crystal; symmetry; case; theory; remark; magnetic moment per atom [μB per atom]; observed
Cu2NiSiS4; I-42m; -; rMS-RPBEl; not the ground state; 0.22; -
MgMnPt4Au2N2; I4/mmm; -; HSE06; not the ground state; 0.40; -
V₂MoFe; No. 216; -; MS2; -; 0.01; -
MnS₂ (manganese disulfide); No. 164; -; LAK; -; 1.00; -
Cd₂MnS₃; No. 186; (112̄0) biaxial strain, ε = +1%; PBE0; not the ground state; 0.83; -
Co₅Al₄Ge; No. 123; -; r2SCAN; -; 0.16; -
Co3InN; Pm-3m; -; r2SCAN; -; 0.66; -
Fe5Co; Cmmm; on the lattice of Fe5Ir; r2SCAN; -; 2.56; -
W2V2SSe7; P3m1; -; HISS; -; 0.17; -
AgNi₂Co₃; No. 123; -; vdW-DF-cx; -; 1.07; -
InGeCrF₆; No. 143; under uniaxial strain of +1.5% in the [112̄0] direction, other dimensions fixed; HSE06; -; 0.33; -
MnCr2Te4; P-1; -; vdW-DF2; -; 0.00; -
Ba₃RhO₆; No. 12; -; HSE12s; not the ground state; 0.30; -
L12 CoPd₃; -; -; r2SCAN+rVV10; -; 0.83; CoPd3 (phase not stated): saturation moment per atom 0.84 μB
Fe₂InPb; No. 44; -; HSE06; -; 1.37; -
Mo₂Pt₂Se₇Te; No. 156; lattice parameters set to Zr₂Pt₂Se₇Te values; PBEsol+SOC; -; 0.00; -
MgRuAl; Pmmm; -; PBEsol+SOC; -; 0.06; -
Hf2FeCu; Fm-3m; -; AM05; -; 0.07; -
Cu₂NiSiS₃Te; No. 8; -; r2SCAN; -; 0.25; -
TaNi; No. 123; lattice parameters set to TaPd values; r2SCAN; -; 0.16; -
Sc₂TiInO; No. 123; -; r2SCAN+D3(BJ); -; 0.28; -
Fe2Al; I4/mcm; -; HSE06; -; 1.77; -
Fe₃GaAl₂; No. 123; (001) biaxial strain, ε = -1.2%; HSE06; -; 1.28; -
Pd₂Ni; No. 139; +3% [001] uniaxial strain; LDA (VWN); -; 0.44; -
WCoIrRh; No. 119; -; LDA; -; 0.36; -
Li₂OsCl₆; No. 148; -; rVV10; -; 0.22; -
HfTiFe₄; No. 216; -; r2SCAN; doubtful; 1.19; -
Sc3CoIn2; P4/mmm; +1.2% biaxial strain in the (110) plane; r2SCAN; -; 0.10; -
hexagonal iron germanide; No. 191; under uniaxial strain of -3.6% in the [11̄00] direction, other dimensions fixed; PBEsol+SOC; -; 0.68; unstrained FeGe (B20, P213): saturation moment per atom 0.5 μB (bulk, field-saturated helimagnet)
CsNaMoCl₆; No. 149; ε_biax = +2.4% in the (0001) plane, all other strains zero; r2SCAN; -; 0.22; -
RbOsF₆; No. 148; lattice parameters set to KOsF₆ values; r2SCANh; -; 0.38; -
NbCoGa₂; No. 123; -; PBEsol; -; 0.07; -